{"formula": "V2CuGa", "sg": "Pmmm", "xc": "hybrid DFT (HSE06)", "remark": "without LO-TO splitting", "top zone-centre optical mode [cm^-1]": 298}
{"formula": "tungsten diboride (WB2)", "sg": "R-3m", "xc": "hybrid DFT (HSE06)", "remark": "without LO-TO splitting", "top zone-centre optical mode [cm^-1]": 929}